Computed values

DFT (r2SCAN) gives a neutral Ag-on-Se antisite in AgSe [F-43m] (32-atom cell) a density of states within about 0.4 eV of the Fermi level of 0.726 states/eV per atom.

r2SCAN+D4 gives S-site Se (SeS) in pyrite copper disulfide (x_Se = 6.25%) a density of states within about 0.4 eV of the Fermi level of 0.484 states/eV per atom.

vdW-DF-cx gives a neutral Te antisite on the Bi site (TeBi) (site 1 of 2) in Bi$_{2}$InSbTe$_{6}$ [Cm, no. 8] (30 atoms per supercell) a density of states within about 0.4 eV of the Fermi level of 0.245 states/eV per atom.

DFT (PBEsol) predicts that LaAuIn [P$\bar{6}$2m, no. 189] has a density of states within about 0.4 eV of the Fermi level of 0.552 states/eV per atom.

RPBE predicts that a 2D form of HfTaSe$_{4}$ (with -3% equibiaxial strain applied in the sheet plane) has a density of states within about 0.4 eV of the Fermi level of 0.363 states/eV per atom.

DFT (PBEsol) gives Hf$_{3}$CN$_{2}$ [P$\bar{3}$m1, no. 164] a density of states within about 0.4 eV of the Fermi level of 0.271 states/eV per atom.

PBE+D2 gives Mo-site In (InMo) in TiMoS$_{4}$ [P$\bar{6}$m2, no. 187] (1 of 4 replaced) a density of states within about 0.4 eV of the Fermi level of 0.566 states/eV per atom.

PW91 predicts that Pd$_{8}$In$_{2}$Se [P4/mmm, no. 123] has a density of states within about 0.4 eV of the Fermi level of 0.348 states/eV per atom.

DFT (PBEsol) predicts that Al-site In (InAl) (next to 9 Al and 5 Ru) in Ru$_{2}$Al$_{3}$ [I4/mmm, no. 139] (1 of 27 replaced) has a density of states within about 0.4 eV of the Fermi level of 0.336 states/eV per atom.

DFT (PBEsol) gives Nb2VB3 [I4/mmm] a density of states within about 0.4 eV of the Fermi level of 0.244 states/eV per atom.

DFT (PBE) predicts that TiNbC$_{2}$ [P4/mmm, no. 123] has a density of states within about 0.4 eV of the Fermi level of 0.314 states/eV per atom.

DFT (PBEsol) gives a neutral Zr antisite on the Cu site (ZrCu) in ZrCuSi$_{2}$ [P4/nmm, no. 129] (32 atoms per supercell) a density of states within about 0.4 eV of the Fermi level of 0.351 states/eV per atom.